DFT results

the gas-phase reaction MoI → Mo + I was studied in a collision-limit estimate on PBE0-D3(BJ) (remark: not checked against measurements), where its log10(k∞,max/s⁻¹) at 200 °C equals -13.4, its log10(k∞,max/s⁻¹) at 300 °C equals -8.6 and its log10(k∞,max/s⁻¹) at 400 °C equals -5.2.
Within a collision-limit estimate on PBE0-D3(BJ), the gas-phase reaction Zn(NMe2)(OiPr) → Zn(NMe2) + OiPr (remark: not checked against measurements) is found to have a log10(k∞,max/s⁻¹) at 200 °C of -18.9, a log10(k∞,max/s⁻¹) at 300 °C of -12.2 and a log10(k∞,max/s⁻¹) at 400 °C of -7.4.
the gas-phase reaction Ir(EtCp)(chd) → Ir(EtCp) + chd (chd: 1,3-cyclohexadiene) was studied in a collision-limit estimate on r2SCAN-D4//PBE0-D3(BJ) (remark: not checked against measurements), where its log10(k∞,max/s⁻¹) at 200 °C equals -28.0, its log10(k∞,max/s⁻¹) at 300 °C equals -19.3 and its log10(k∞,max/s⁻¹) at 400 °C equals -13.2.
Within a collision-limit estimate on CCSD(T)//PBE0-D3(BJ), the gas-phase reaction WF6(NHMe2) → WF6 + HNMe2 (remark: not checked against measurements) is found to have a log10(k∞,max/s⁻¹) at 200 °C of 12.0.
the gas-phase reaction AsMe2(SiMe3) → AsMe2 + SiMe3 was studied in a collision-limit estimate on ωB97M(2)//PBE0-D3(BJ) (remark: not checked against measurements), where its log10(k∞,max/s⁻¹) at 200 °C equals -12.2, its log10(k∞,max/s⁻¹) at 300 °C equals -6.7 and its log10(k∞,max/s⁻¹) at 400 °C equals -3.0.
the gas-phase reaction GeH3Br → GeH3 + Br was studied in a collision-limit estimate on PBE0-D3(BJ) (remark: not checked against measurements), where its log10(k∞,max/s⁻¹) at 200 °C equals -21.0, its log10(k∞,max/s⁻¹) at 300 °C equals -14.5 and its log10(k∞,max/s⁻¹) at 400 °C equals -9.9.
Within a collision-limit estimate on PBE0-D3(BJ), the gas-phase reaction AuMe3(PF3) → AuMe3 + PF3 (remark: not checked against measurements) is found to have a log10(k∞,max/s⁻¹) at 200 °C of 5.5, a log10(k∞,max/s⁻¹) at 300 °C of 7.7 and a log10(k∞,max/s⁻¹) at 400 °C of 9.3.
the gas-phase reaction Si(OMe)3(dmp) → Si(OMe)3 + dmp (dmp: 3-dimethylaminopropyl) was studied in a collision-limit estimate on PBE0-D3(BJ) (remark: not checked against measurements), where its log10(k∞,max/s⁻¹) at 200 °C equals -20.0, its log10(k∞,max/s⁻¹) at 300 °C equals -12.8 and its log10(k∞,max/s⁻¹) at 400 °C equals -7.7.
the gas-phase reaction ZnMe(NC4H8) → ZnMe + NC4H8 (NC4H8: pyrrolidino) was studied in a collision-limit estimate on CCSD(T)//PBE0-D3(BJ) (remark: not checked against measurements), where its log10(k∞,max/s⁻¹) at 200 °C equals -15.5, its log10(k∞,max/s⁻¹) at 300 °C equals -9.6 and its log10(k∞,max/s⁻¹) at 400 °C equals -5.4.
Within a collision-limit estimate on PBE0-D3(BJ), the gas-phase reaction MnCp(CO)2(PEt3) → MnCp(CO)(PEt3) + CO (remark: not checked against measurements; the functionals disagree widely) is found to have a log10(k∞,max/s⁻¹) at 200 °C of -1.6, a log10(k∞,max/s⁻¹) at 300 °C of 2.1 and a log10(k∞,max/s⁻¹) at 400 °C of 4.7.
the gas-phase reaction GeCl3(OEt) → GeCl2(OEt) + Cl was studied in a collision-limit estimate on CCSD(T)//PBE0-D3(BJ) (remark: not checked against measurements), where its log10(k∞,max/s⁻¹) at 200 °C equals -24.7, its log10(k∞,max/s⁻¹) at 300 °C equals -17.3 and its log10(k∞,max/s⁻¹) at 400 °C equals -12.2.
the gas-phase reaction ScCl2(NH2) → ScCl2 + NH2 was studied in a collision-limit estimate on CCSD(T)//PBE0-D3(BJ) (remark: not checked against measurements), where its log10(k∞,max/s⁻¹) at 200 °C equals -29.6, its log10(k∞,max/s⁻¹) at 300 °C equals -21.3 and its log10(k∞,max/s⁻¹) at 400 °C equals -15.5.
Within a collision-limit estimate on PBE0-D3(BJ), the gas-phase reaction W(nPr)Cl5 → WCl5 + nPr (remark: not checked against measurements; spin-orbit coupling is treated only roughly) is found to have a log10(k∞,max/s⁻¹) at 200 °C of 10.1, a log10(k∞,max/s⁻¹) at 300 °C of 11.8 and a log10(k∞,max/s⁻¹) at 400 °C of 13.0.
Within a collision-limit estimate on CCSD(T)//PBE0-D3(BJ), the gas-phase reaction Hf(NMe2)(OMe)3 → Hf(NMe2)(OMe)2 + OMe (remark: not checked against measurements) is found to have a log10(k∞,max/s⁻¹) at 200 °C of -36.1, a log10(k∞,max/s⁻¹) at 300 °C of -26.5 and a log10(k∞,max/s⁻¹) at 400 °C of -19.8.
Within a collision-limit estimate on ωB97M(2)//PBE0-D3(BJ), the gas-phase reaction GaCl2(SH) → GaCl2 + SH (remark: not checked against measurements) is found to have a log10(k∞,max/s⁻¹) at 200 °C of -19.8, a log10(k∞,max/s⁻¹) at 300 °C of -13.3 and a log10(k∞,max/s⁻¹) at 400 °C of -8.7.
Within a collision-limit estimate on ωB97M-V//PBE0-D3(BJ), the gas-phase reaction GaMe2(CH2Ph) → GaMe2 + CH2Ph (remark: not checked against measurements) is found to have a log10(k∞,max/s⁻¹) at 200 °C of -10.2, a log10(k∞,max/s⁻¹) at 300 °C of -5.1 and a log10(k∞,max/s⁻¹) at 400 °C of -1.4.